PBEsol (partly with r2SCAN force constants) + T-matrix and Boltzmann transport predicts that Ti at an interstitial site in c-boron nitride (neutral charge state) (remark: the same calculation in r2SCAN missed its lab check; from a small supercell, whose images affect the defect strongly) has a lattice thermal conductivity at 300 K (1e17 defects/cm³) of 864 W/(m K), a lattice thermal conductivity at 300 K (1e18 defects/cm³) of 829 W/(m K), a lattice thermal conductivity at 300 K (1e19 defects/cm³) of 633 W/(m K), a lattice thermal conductivity at 300 K (1e20 defects/cm³) of 283 W/(m K) and a lattice thermal conductivity at 300 K (1e21 defects/cm³) of 93.8 W/(m K). HSE06 (partly with r2SCAN force constants) + T-matrix and Boltzmann transport gives a substitutional Nb impurity at the In site in cubic indium arsenide (space group F-43m) (1 × 10²⁰ cm⁻³ defects in the +1 charge state, 1 unpaired electron each, excluding scattering by free carriers) (remark: the same calculation in r2SCAN missed its lab check on dopants that give free carriers; the defect's scattering is probably a little low; leaves out scattering by the defect's spin or reorientation; from a small supercell, whose images affect the defect strongly) a lattice thermal conductivity at 300 K (with only the defect's force-constant change) of 17.1 W/(m K). PBEsol (partly with r2SCAN force constants) + T-matrix and Boltzmann transport predicts that Sn on C's site in 3C-SiC (space group F-43m) (charge +2, 2 unpaired electrons, no free-carrier scattering) (remark: the same calculation in r2SCAN missed its lab check on dopants that give free carriers; the defect's scattering is probably a little low; leaves out scattering by the defect's spin or reorientation; may not be converged in the phonon mesh; rough, as it's largely extrapolated to long waves; rough, as its electronic state depends on the k-points) has a lattice thermal conductivity at 300 K (1e21 defects/cm³) of 41.9 W/(m K). PBEsol (partly with r2SCAN force constants) + T-matrix and Boltzmann transport gives a substitutional Gd impurity at the Ga site in ZnInGaO4 (indium gallium zinc oxide) (space group R3m) (ordered cell, neutral defect density 1e20 cm⁻³) (remark: the same calculation in r2SCAN missed its lab check; the real, disordered material conducts heat much less well) a lattice thermal conductivity at 300 K (perpendicular to c) of 20.3 W/(m K) and a lattice thermal conductivity at 300 K (along c) of 14.4 W/(m K). PBEsol (partly with r2SCAN force constants) + T-matrix and Boltzmann transport gives Si at an interstitial site in α-gallium oxide (space group R-3c) (charge +4, defect conc. 1E20 cm-3, w/o free-carrier scattering) (remark: the same calculation in r2SCAN missed its lab check on dopants that give free carriers; the defect's scattering is probably a little low) a lattice thermal conductivity at 300 K (perpendicular to c) of 10.8 W/(m K) and a lattice thermal conductivity at 300 K (along c) of 11.5 W/(m K). PBEsol (partly with r2SCAN force constants) + T-matrix and Boltzmann transport gives substitutional W in C (carbon) (space group Fd-3m) (q = -1, S = 1/2, no scattering by free electrons or holes) (remark: the same calculation in r2SCAN missed its lab check on dopants that give free carriers; leaves out scattering by the defect's spin or reorientation; rough, as its electronic state depends on the k-points; rough, as its distortion may be an artifact of one k-point; the force constants are rough; sensitive to a small gap between the defect's levels) a lattice thermal conductivity at 300 K (1e17 defects/cm³) of 2280 W/(m K), a lattice thermal conductivity at 300 K (1e18 defects/cm³) of 2040 W/(m K), a lattice thermal conductivity at 300 K (1e19 defects/cm³) of 1230 W/(m K) and a lattice thermal conductivity at 300 K (1e20 defects/cm³) of 345 W/(m K). HSE06 (partly with r2SCAN force constants) + T-matrix and Boltzmann transport predicts that a substitutional C impurity at the N site in w-indium nitride (charge-neutral paramagnetic centers with 1 unpaired electron, N_def = 1×10^20 cm^-3) (remark: the same calculation in r2SCAN missed its lab check; leaves out scattering by the defect's spin or reorientation; rough, as its electronic state depends on the k-points) has a lattice thermal conductivity at 300 K (perpendicular to c) of 43.9 W/(m K) and a lattice thermal conductivity at 300 K (along c) of 58.7 W/(m K). HSE06 (partly with r2SCAN force constants) + T-matrix and Boltzmann transport gives a substitutional Li impurity at the In site in c-indium oxide (In site (C2), charge +1, total moment 1 μB, without free-carrier scattering) (remark: the same calculation in r2SCAN missed its lab check on dopants that give free carriers; the defect's scattering is probably a little low; leaves out scattering by the defect's spin or reorientation; rough, as it's largely extrapolated to long waves; rough, as an atom is too loosely held to be harmonic) a lattice thermal conductivity at 300 K (1e21 defects/cm³) of 5.42 W/(m K). HSE06 (partly with r2SCAN force constants) + T-matrix and Boltzmann transport gives a substitutional Ti impurity at the B site in cubic boron arsenide (net charge -1, 2 unpaired e⁻, Ti relaxes off-site to a V-Ti_i-like complex, 1E20 defects/cc, no scattering by free electrons or holes) (remark: the same calculation in r2SCAN missed its lab check on dopants that give free carriers; leaves out scattering by the defect's spin or reorientation; from a small supercell, whose images affect the defect strongly) a lattice thermal conductivity at 300 K (with only the defect's mass change) of 432 W/(m K) and a lattice thermal conductivity at 300 K (with only the defect's force-constant change) of 101 W/(m K). PBEsol (partly with r2SCAN force constants) + T-matrix and Boltzmann transport predicts that Si on Te's site in ZnTe (space group F-43m) (charge -2, no free-carrier scattering, 1e20 defects/cm³) (remark: the same calculation in r2SCAN missed its lab check on dopants that give free carriers; the change in the bonds probably reaches beyond the atoms calculated) has a lattice thermal conductivity at 300 K (with only the defect's mass change) of 17.8 W/(m K). PBEsol (partly with r2SCAN force constants) + T-matrix and Boltzmann transport gives interstitial Au in zinc-blende GeSi (space group F-43m) (ordered model, charge +1, no free-carrier scattering) (remark: the same calculation in r2SCAN missed its lab check on dopants that give free carriers; may not be converged in the phonon mesh; the real, disordered material conducts heat much less well; rough, as an atom is too loosely held to be harmonic) a lattice thermal conductivity at 300 K (1e17 defects/cm³) of 106 W/(m K), a lattice thermal conductivity at 300 K (1e18 defects/cm³) of 93.0 W/(m K), a lattice thermal conductivity at 300 K (1e19 defects/cm³) of 61.5 W/(m K) and a lattice thermal conductivity at 300 K (1e20 defects/cm³) of 24.0 W/(m K). r2SCAN + T-matrix and Boltzmann transport gives C on Al's site in AlSb (space group F-43m) (charge -1, no free-carrier scattering, 1e20 defects/cm³) (remark: this method missed its lab check on dopants that give free carriers) a lattice thermal conductivity at 300 K (with only the defect's mass change) of 59.6 W/(m K).